DFT results

Compound  Space group  System  Functional  Result
VNi₂Al  P4/mmm, #123  ε_biax = +2% in the (001) plane  PBEsol  mean density of states in a window of roughly ±0.2 eV centred on EF 0.949 states/eV per atom; mean carrier speed at the Fermi energy 3.256 10⁵ m/s; E_strained − E_unstrained 3.801 meV per atom; average in-plane normal stress (+ tensile, − compressive) 2.820 GPa
MgMnSi  P4/nmm, #129  -  HSE06  mean density of states in a window of roughly ±0.2 eV centred on EF 0.292 states/eV per atom; DOS spin polarization near EF 8.65 %; maximum local spin moment 3.351 μB
LaTi2B2  I4/mmm  -  r2SCAN  mean density of states in a window of roughly ±0.2 eV centred on EF 0.612 states/eV per atom
Ti₃Mo₄  I4/mmm, #139  ε_biax = -0.8% in the (001) plane  HSEsol  mean density of states in a window of roughly ±0.2 eV centred on EF 0.746 states/eV per atom; E_strained − E_unstrained 2.069 meV per atom; average in-plane normal stress (+ tensile, − compressive) -3.110 GPa